DFT results

HSE06 with r2SCAN's spin-orbit shift gives a bilayer with ZrS2 on top of SnSe (remark: unreliable, as it has next to no gap) a calculated lower sheet's gap of 1.510 eV and a calculated upper sheet's gap of 1.981 eV.